Computed values

Ta-Nb-Pt compound TaNbPt4 in Cmmm / optB88-vdW (remark: doubtful: it includes the strain energy of another functional's geometry) / energy of mixing from TaPt2 and NbPt2 in the I4/mmm structure 0.558 meV/atom